an O vacancy with 2 N in place of 2 O beside it near the interface of amorphous SiO2 on amorphous InGaZnO4 (model 2), 6.6 Å into the amorphous InGaZnO4 from interface 1
functional: TASK
remark: one site in one model; the glass itself may hold the carrier; the defect moves or rebonds away from this site; an unsure charge correction; the same calculation in HSE06 missed its lab check
thermodynamic transition level ε(+2/0) relative to the valence band maximum of amorphous InGaZnO₄: 1.73 eV

interstitial O near the a-Al₂O₃/a-InGaZnO₄ interface, 3.9 Å into the amorphous InGaZnO4 from interface 1, bonded to 1 Ga + 2 O at charge +2, bonded to 1 Ga + 2 In at charge -2
functional: HSE06
remark: one site in one model; a metastable level; the glass itself may hold the carrier; this method missed its lab check
thermodynamic transition level ε(0/-1) relative to the valence band maximum of amorphous InGaZnO₄: 1.78 eV
trap depth below the conduction band of amorphous InGaZnO₄, 0/-1 transition: 0.84 eV
thermodynamic transition level ε(0/-1) relative to the valence band maximum of amorphous Al₂O₃: 1.35 eV
trap depth below the conduction band of amorphous Al₂O₃, 0/-1 transition: 4.08 eV
thermodynamic transition level ε(-1/-2) relative to the valence band maximum of amorphous InGaZnO₄: 1.72 eV
trap depth below the conduction band of amorphous InGaZnO₄, -1/-2 transition: 0.90 eV

an O vacancy with added 2 F near the interface of amorphous HfO2 on amorphous InGaZnO4, 0.0 Å into the amorphous HfO2 from interface 1
functional: TASK
remark: one site in one model; a metastable level in HSE06; includes a wider rearrangement of the stack; the same calculation in HSE06 missed its lab check
thermodynamic transition level ε(+2/+1) relative to the valence band maximum of amorphous InGaZnO₄: 1.11 eV
thermodynamic transition level ε(+1/0) relative to the valence band maximum of amorphous InGaZnO₄: 0.84 eV